Computed values

compound  case  method  remark  log10 of the equilibrium fractional coverage of the molecular (non-dissociated) precursor state at 250 °C, ignoring its reactions
amorphous SiO$_2$ with 4.1 OH/nm²  bis(ethylbenzene)molybdenum adsorbed on a full inhibitor layer of (dimethylamino)trimethylsilane (bound by SiMe3(NMe2) + H* → SiC3H9* + C2H7N; 2.8 per nm²), less one molecule per cell,, 1.45 nm² cell, gas at 10 Pa  transition-state theory on optB88-vdW//r²SCAN+rVV10  not checked against measurements; one patch of a glass that a learned potential made; the slab has a lower form; with estimated vibrations  -4.2